DFT results

Compound	Symmetry	Functional	Result
CoBaKH$_6$	No. 216	r2SCAN	3p-projected electron count per K site in the occupied bands 6.0; occupied K 3p band center relative to the valence band maximum -12.95 eV; 5p-projected electron count per Ba site in the occupied bands 6.0; occupied Ba 5p band center relative to the valence band maximum -12.03 eV; 3d-projected electron count per Co site in the occupied bands 7.9; occupied Co 3d band center relative to the valence band maximum -0.61 eV
TaTeS	No. 11	r2SCAN+rVV10	3p-projected electron count per S site in the occupied bands 4.4; occupied S 3p band center relative to the Fermi level -4.08 eV
Na$_3$BP$_2$O$_8$	No. 15	r2SCAN	2p-projected electron count per B site in the occupied bands 1.1; occupied B 2p band center relative to the valence band maximum -6.51 eV; 3p-projected electron count per P site in the occupied bands 1.1; occupied P 3p band center relative to the valence band maximum -4.94 eV; 2p-projected electron count per O site in the occupied bands 5.0; occupied O 2p band center relative to the valence band maximum -2.60 eV
Cu$_3$Pd$_2$	No. 12	r2SCAN	4d-projected electron count per Pd site in the occupied bands 9.5; occupied Pd 4d band center relative to the Fermi level -2.84 eV; 3d-projected electron count per Cu site in the occupied bands 9.8; occupied Cu 3d band center relative to the Fermi level -2.45 eV
vacancy-ordered double perovskite ZrTl$_2$Cl$_6$	-	r2SCAN+rVV10	6s-projected electron count per Tl site in the occupied bands 2.0; occupied Tl 6s band center relative to the valence band maximum -2.55 eV; 6p-projected electron count per Tl site in the occupied bands 0.6; 4d-projected electron count per Zr site in the occupied bands 2.4; 3p-projected electron count per Cl site in the occupied bands 5.4; occupied Cl 3p band center relative to the valence band maximum -1.36 eV
Ga$_2$Y	No. 74	r2SCAN	4d-projected electron count per Y site in the occupied bands 2.1; occupied Y 4d band center relative to the Fermi level -2.11 eV; 4s-projected electron count per Ga site in the occupied bands 1.0; occupied Ga 4s band center relative to the Fermi level -6.79 eV; 4p-projected electron count per Ga site in the occupied bands 2.2; occupied Ga 4p band center relative to the Fermi level -3.08 eV
Ba3Sr3As4P2	P-62m	r2SCAN+rVV10	5p-projected electron count per Ba site in the occupied bands 6.0; occupied Ba 5p band center relative to the valence band maximum -13.00 eV; 4s-projected electron count per As site in the occupied bands 1.8; occupied As 4s band center relative to the valence band maximum -9.62 eV; 4p-projected electron count per As site in the occupied bands 4.4; occupied As 4p band center relative to the valence band maximum -1.62 eV
Sn$_2$PtLa$_2$	No. 12	r2SCAN	5d-projected electron count per La site in the occupied bands 2.1; occupied La 5d band center relative to the Fermi level -2.22 eV; 4f-projected electron count per La site in the occupied bands 0.2; occupied La 4f band center relative to the Fermi level -1.71 eV; 5d-projected electron count per Pt site in the occupied bands 9.0; occupied Pt 5d band center relative to the Fermi level -3.39 eV
Os$_2$Ca$_2$Ge$_2$C	No. 12	r2SCAN	2p-projected electron count per C site in the occupied bands 3.3; occupied C 2p band center relative to the Fermi level -4.48 eV
C15H14Br2N2O3	P-1	r2SCAN+rVV10	2p-projected electron count per C site in the occupied bands 2.7; occupied C 2p band center relative to the valence band maximum -5.15 eV; 1s-projected electron count per H site in the occupied bands 0.6; occupied H 1s band center relative to the valence band maximum -6.06 eV; 2p-projected electron count per O site in the occupied bands 4.6; occupied O 2p band center relative to the valence band maximum -4.12 eV
In$_4$Ir$_2$Hf$_5$	No. 55	r2SCAN	5p-projected electron count per In site in the occupied bands 2.3; occupied In 5p band center relative to the Fermi level -3.38 eV
C$_{11}$H$_{17}$N$_3$O$_4$S	No. 2	r2SCAN+rVV10	2p-projected electron count per N site in the occupied bands 3.6; occupied N 2p band center relative to the valence band maximum -5.71 eV; 3p-projected electron count per S site in the occupied bands 4.4; occupied S 3p band center relative to the valence band maximum -1.48 eV
Pd$_2$ZrLa	No. 123	r2SCAN	4d-projected electron count per Pd site in the occupied bands 9.2; occupied Pd 4d band center relative to the Fermi level -3.57 eV
Zr$_3$Sc$_5$	No. 25	r2SCAN	3d-projected electron count per Sc site in the occupied bands 1.8; occupied Sc 3d band center relative to the Fermi level -0.91 eV; 4d-projected electron count per Zr site in the occupied bands 3.2; occupied Zr 4d band center relative to the Fermi level -1.22 eV
Mo$_2$La$_2$O$_7$	No. 58	r2SCAN+U	5d-projected electron count per La site in the occupied bands 1.1; occupied La 5d band center relative to the valence band maximum -3.91 eV; 4f-projected electron count per La site in the occupied bands 0.2; occupied La 4f band center relative to the valence band maximum -2.87 eV; 4d-projected electron count per Mo site in the occupied bands 3.8; occupied Mo 4d band center relative to the valence band maximum -3.87 eV
AuBa$_5$	No. 8	r2SCAN	5p-projected electron count per Ba site in the occupied bands 6.0; occupied Ba 5p band center relative to the Fermi level -14.66 eV; 5d-projected electron count per Au site in the occupied bands 9.8; occupied Au 5d band center relative to the Fermi level -4.63 eV